Simulation summary

| Crystal | Space group | Case | Method | Remark | Result |
|---|---|---|---|---|---|
| neutral As atom interacting with a neutral Tl atom in vacuum | - | lowest electronic state found, classical scattering by the repulsive part of the potential, by centre-of-mass energy | scalar-relativistic LDA | not checked against measurements | transport cross section at 100 eV 4.86 Å²; transport cross section at 300 eV 3.20 Å²; transport cross section at 1000 eV 1.84 Å²; transport cross section at 3000 eV 1.01 Å² |
| InGaZnO4 (amorphous) | - | O atom (bonded to 1 In, 1 Ga and 2 Zn; 3.25 Å from the defect) at an O vacancy (charge +2; the missing O was bonded to 1 In and 2 Zn; nearest metals In at 2.2 Å, Zn at 2.4 Å, Zn at 2.5 Å, Ga at 2.7 Å and Ga at 2.8 Å) | DFT-r2SCAN | such values missed their lab check; a learned potential made the glass | ¹⁷O quadrupolar coupling constant C_Q -1.65 MHz; electric-field-gradient (EFG) asymmetry η 0.81 |
| GaN (gallium mononitride) | - | chromium at the gallium position (Cr(Ga)), net spin 2 μB at charge +1 and 3 μB at charge 0 | DD-r2SCAN | - | charge-state transition level (+/0) referenced to the VBM 2.13 eV; charge-state transition level (+/0) under the CBM 1.56 eV |
| monocation [Sn(OH)3(H2O)3]⁺ in water solution | - | octahedral, singlet | B3LYP-D4/C-PCM with no outer waters | - | distance from the most positive H to its bonded O atom 0.975 Å; vibrational ZPE 296.8 kJ/mol; CN of Sn 6 |
| amorphous Si3N4 film surface with NH2 and NH site densities of 4.3 and 4.3 nm⁻², respectively | - | H2 adsorbed on a full inhibitor layer of methanesulfonic acid (bound by MeSO3H + NH2* → CH3SO3* + NH3; 3.4 per nm²), 1.16 nm² cell, gas at 10 Pa | transition-state theory on rev-vdW-DF2//r2SCAN+rVV10 | r2SCAN+rVV10 missed its lab check on layers' densities and losses; one patch of a glass that a learned potential made; the slab has a lower form | base-10 logarithm of the equilibrium fractional coverage of the intact adsorbate at 250 °C, without reactions -7.6 |
| CH2CO* → CH2* + CO* on Ir(111) | - | - | harmonic transition-state theory on RPBE//rev-vdW-DF2 | - | log10 of the rate constant of the forward reaction in s⁻¹ at 200 °C 11.3; log10 of the rate constant of the forward reaction in s⁻¹ at 300 °C 11.8; log10 of the rate constant of the forward reaction in s⁻¹ at 400 °C 12.1; log10 of the site-normalized backward rate constant in s⁻¹ at unit coverages, 300 °C 0.8; log10 of the reaction probability per gas-surface collision at 300 °C -0.1 |
| hydrogenated a-SiCN containing 39 atom % H (Si36N22C28H54 supercell) | - | reaction Si-N + HBr → Si-Br + H-N of one molecule with one Si-N bond, at one 1.77 Å bond picked as typical, with the attacked Si bonded to 3 N and 1 C, and the leaving N to 3 Si at angles of 118° and 122° to the bond | transition-state theory on r2SCAN+rVV10 | not checked against measurements; the glass is a bond-switching model; may be several orders of magnitude too high; the highest of 2 saddles; rough, as the saddle's unstable mode wasn't resolved; no tunnelling or back reaction | base-10 logarithm of the per-bond reaction rate in s⁻¹ under equilibrium with the gas phase (p = 1 bar, T = 25 °C) -1.7 |
| hydroxyl-covered β-Ga2O3(010) (5.8 bridging and 5.8 terminal OH/nm²) after OH-to-F ligand exchange at 2.9 sites/nm² | - | 1.37 nm² cell | r2SCAN+rVV10 | - | number of broken back bonds per cell 0.0 |
| methylated amorphous SiO2 (a model of SiOCH), with 2.8 Si-CH3 and 1.4 OH per nm², carrying the product of O-H* + Ru(tmm)(CO)3 → O-Ru(CO)3(tmm·H)* | - | H2 adsorbed, 1.45 nm² cell | r2SCAN+rVV10 | one patch of a glass that a learned potential made; the precursor's own reaction is doubtful; the slab may have a lower form | dipole moment change per cell upon adsorption (positive end outward = positive) -0.02 e Å; vibrational zero-point term in the adsorption energy 0.05 eV; molar entropy of adsorption (harmonic) at 250 °C and 1 bar -69 J/(mol K) |
| diamond cubic Si | Fd-3m | Zn on Si's site next to interstitial F, charge +1, C1 symmetry | DFT-r2SCAN | - | d(F–Si) at the defect (64-atom host supercell, 1 k-point) 1.643 Å; net integrated spin magnetization 2 Bohr magnetons |
| monoclinic hafnium(IV) oxide | - | fluorine at the oxygen position complexed with a vacant oxygen site (F(O)–Va(O)), on the O site with 4 Hf neighbours at a mean 2.20 Å and the O site with 3 Hf neighbours at a mean 2.08 Å, net spin 0 μB at charge +1 and 1 μB at charge 0 | HISS | the host also self-traps holes; such values missed their lab check | E_em^vert (h⁺ capture, initial q = 0) 4.79 eV; vertical valence-band-to-defect transition energy, initial charge +1 6.56 eV |
| 4H-carborundum | - | fluorine at the carbon position complexed with nitrogen at the carbon position (F(C)–N(C)), 4H polytype, charge -1, spin 1/2, on the hexagonal site of C and the quasi-cubic site of C, about C1 symmetry, nucleus: C with 4 Si at 1.85 to 1.92 Å, 3.68 Å from the atom with the most spin | DFT-HSE06 | - | ¹³C hyperfine tensor eigenvalue with the smallest absolute value 17.4 MHz; ¹³C hyperfine tensor eigenvalue with the second-largest absolute value 17.7 MHz; ¹³C hyperfine principal value A_zz (largest in magnitude) 23.9 MHz; part of the ¹³C hyperfine constant a_iso due to core-electron spin polarization -1.63 MHz |